| Crystal | Symmetry | Case | Theory | Computed band gap [eV] | experiment |
|---|---|---|---|---|---|
| SnZrO4 | #109 | - | MS1 | 2.78 | - |
| GaS | #42 | - | r²SCAN+D3(BJ) | 1.92 | GaS (β): band gap = 2.5 eV (indirect) |
| ZrSSe | #11 | biaxially strained by -1.5% in the (100) plane | GW (G₀W₀@PBE) | 1.09 | ZrSSe (P-3m1): band gap = 1.46 eV (single crystal, n-type, approximate) |
| SnGeSi4 | #156 | at p = 8 GPa | HSE | 0.46 | - |
| ZnSr2O2Br2 | #12 | biaxially strained by -0.5% in the (100) plane | GGA-PBEsol | 3.65 | - |
| ordered WReS3.5Se0.5 | #156 | - | TM | 0.00 | - |
| BaKAs | #194 | - | sX-LDA | 0.69 | - |
| SnCuY | #186 | in the unit cell of YAuSn | HISS+SOC | 0.00 | - |
| NbGa3 | I4/mmm | +1.6% uniaxial strain along [001] | DFT-LDA | 0.00 | - |
| WSc3O | #221 | - | N12-SX | 0.00 | - |
| ZnZrO3 | R-3 | - | r²SCAN | 4.49 | - |
| BaAs3 | #14 | - | HSE | 1.60 | - |
| ordered Rb2S0.5Se0.5 | #166 | - | RS-DDH | 3.75 | - |
| GaAlPdBa | #160 | - | r²SCAN+SOC | 0.00 | - |
| PtPd2Cs2Se4 | #69 | biaxially strained by +1.5% in the (010) plane | HSE | 1.84 | - |
| Hf2GaO | R3m | - | r²SCAN | 0.00 | - |
| AlCo | #166 | - | TM | 0.00 | AlCo (Pm-3m): band gap = 0 eV (metallic, no gap) |
| HfBa2O4 | #139 | - | WC | 3.35 | - |
| CuAg2PSe4 | #82 | - | rev-vdW-DF2 | 0.23 | - |
| BiSb3O8 | C2 | +1% biaxial strain in the (001) plane | GGA-PBEsol | 2.41 | - |
| MgCN2 | #62 | - | HSE | 5.72 | - |
| CaLu2SnO6 | R3 | - | GGA-PBEsol | 3.22 | - |
| Al3VZr2 | #166 | +1.2% axial strain in the [0001] direction | HSE12s | 0.00 | - |
| V6GeSn5 | #156 | - | MS-B86bl | 0.00 | - |